When the (010) surface of ZnGeN2 (Pmc21) is calculated with r²SCAN, the valence band maximum below the vacuum level is 5.31 eV.

We ran r²SCAN+rVV10 on tetragonal SiTe2(101) surface (I-42d, No. 122) and found that its valence band maximum below the vacuum level is 5.44 eV.

We ran r²SCAN on hexagonal InAlO3(10-10) surface (P6_3/mmc, No. 194) and found that its valence band maximum below the vacuum level is 5.74 eV.

We ran r²SCAN+rVV10 on monoclinic LiAlF4(11-1) surface (P2_1/c, No. 14) and found that its valence band maximum below the vacuum level is 9.64 eV.

When monoclinic Ti6Sn7O26(001) surface (P2_1, No. 4) is calculated with r²SCAN, the valence band maximum below the vacuum level is 6.05 eV.

When monoclinic MgZnBr4(011) surface (P2_1/c, No. 14) is calculated with r²SCAN, the valence band maximum below the vacuum level is 7.46 eV.

When the (100) surface of ZnGa2SnN4 (I-4) is calculated with r²SCAN, the valence band maximum below the vacuum level is 4.87 eV.

When orthorhombic Ba2GaPSe2(013) surface (Pnma, No. 62) is calculated with r²SCAN, the valence band maximum below the vacuum level is 3.79 eV.